First-principles data

Within r2SCAN, Ga$_{4}$Al$_{4}$N$_{7}$As in Cm is found to have a DOS within ~0.4 eV of E$_{F}$ of 0.032 states/eV per atom. Within LDA, V$_{4}$Ga$_{2}$BC in Pm is found to have a DOS within ~0.4 eV of E$_{F}$ of 0.521 states/eV per atom. Within HISS, ZrRhNiIn in F$\bar{4}$3m is found to have a DOS within ~0.4 eV of E$_{F}$ of 0.559 states/eV per atom. Substitutional Sr on the Hf site in rock-salt HfC (1 of 16 replaced) was studied in PBEsol, where its DOS within ~0.4 eV of E$_{F}$ equals 0.222 states/eV per atom. A two-dimensional structure of ZrVTe$_{4}$ was studied in r2SCAN, where its DOS within ~0.4 eV of E$_{F}$ equals 0.458 states/eV per atom, its spin polarization ratio near the Fermi energy equals 58.71 % and its maximum local spin moment equals 1.827 μ_B. A neutral vacancy on the Pd sublattice (site 1 of 5) in HfMnPd$_{14}$ in P4/mmm (supercell size: 32 atoms) was studied in r2SCAN (remark: doubtful: the average over energy may be far from the value at the Fermi level itself, and can even change the other way), where its DOS within ~0.4 eV of E$_{F}$ equals 0.926 states/eV per atom. Ru$_{2}$Rh$_{2}$Co$_{5}$ in Imm2 was studied in r2SCAN, where its DOS within ~0.4 eV of E$_{F}$ equals 1.085 states/eV per atom, its spin polarization ratio near the Fermi energy equals -21.84 %, its maximum local spin moment equals 2.014 μ_B and its ΔE$_{mix}$ vs. I4/mmm Rh$_{4}$Co$_{5}$ and I4/mmm Ru$_{4}$Co$_{5}$ equals 16.76 meV per atom. HfN in P6$_{3}$/mmc was studied in AM05, where its DOS within ~0.4 eV of E$_{F}$ equals 0.244 states/eV per atom. Within HSE06, substitutional Ga on the As site (4-fold site) in BaCo$_{6}$As$_{4}$ in I4/mmm (1 of 16 replaced) is found to have a DOS within ~0.4 eV of E$_{F}$ of 0.367 states/eV per atom. FeCoPdNi in P4mm was studied in vdW-DF2, where its DOS within ~0.4 eV of E$_{F}$ equals 1.094 states/eV per atom, its spin polarization ratio near the Fermi energy equals -63.16 % and its maximum local spin moment equals 2.640 μ_B. IrAl$_{3}$ in P6$_{3}$/mmc was studied in BEEF-vdW, where its DOS within ~0.4 eV of E$_{F}$ equals 0.228 states/eV per atom. A neutral vacancy on the Mg sublattice in MgLa$_{2}$Pd$_{2}$ in P4/mbm (supercell size: 30 atoms) was studied in r2SCAN, where its DOS within ~0.4 eV of E$_{F}$ equals 0.684 states/eV per atom. Within r2SCAN, a neutral vacancy on the Sb sublattice (next to 4 Sc, 4 Y and 1 Zr) in YSc$_{2}$ZrSb$_{2}$ in I4mm (supercell size: 30 atoms) is found to have a DOS within ~0.4 eV of E$_{F}$ of 0.984 states/eV per atom. In$_{2}$GaS$_{4}$ in P2$_{1}$/m was studied in LDA, where its DOS within ~0.4 eV of E$_{F}$ equals 0.207 states/eV per atom. Within BEEF-vdW, a neutral vacancy on the Sn sublattice (site 1 of 3) in ordered Sn$_{0.1875}$Si$_{0.3125}$Ge$_{0.5}$ in R3m (supercell size: 48 atoms) is found to have a DOS within ~0.4 eV of E$_{F}$ of 0.156 states/eV per atom. Ti substituting for Nb (site 3 of 3) in Ta7Nb5 in Cmmm (1 in 10) was studied in HSE06, where its DOS within ~0.4 eV of E$_{F}$ equals 1.135 states/eV per atom. Within HSE06, MgLaAg in P$\bar{6}$2m is found to have a DOS within ~0.4 eV of E$_{F}$ of 0.761 states/eV per atom. Si substituting for Al (2-fold site) in RuAl5 in I4/mcm (10% Si) was studied in TM, where its DOS within ~0.4 eV of E$_{F}$ equals 0.389 states/eV per atom. Fe$_{6}$Co$_{5}$Pt in P$\bar{3}$m1 was studied in r2SCAN, where its DOS within ~0.4 eV of E$_{F}$ equals 0.614 states/eV per atom, its spin polarization ratio near the Fermi energy equals -55.57 % and its maximum local spin moment equals 3.184 μ_B. Substitutional Mg on the Sn site in D019 Ti$_{3}$Sn in P6$_{3}$/mmc (1 of 6 replaced) was studied in HSE06, where its DOS within ~0.4 eV of E$_{F}$ equals 0.688 states/eV per atom. TiTa$_{2}$W$_{3}$ in P4/mmm was studied in MS-PBEl, where its DOS within ~0.4 eV of E$_{F}$ equals 1.044 states/eV per atom. Within r²SCAN+SOC, a neutral Au-on-Pt antisite in Sc3Pt2Au in P4/mmm (24-atom cell) is found to have a DOS within ~0.4 eV of E$_{F}$ of 0.574 states/eV per atom. Sc$_{2}$RuZn$_{4}$ in P4/nmm was studied in r²SCAN+rVV10, where its DOS within ~0.4 eV of E$_{F}$ equals 0.237 states/eV per atom. CoNi3CuAl5 in P4mm was studied in r2SCAN, where its DOS within ~0.4 eV of E$_{F}$ equals 0.358 states/eV per atom, its spin polarization ratio near the Fermi energy equals 1.38 % and its maximum local spin moment equals 0.723 μ_B.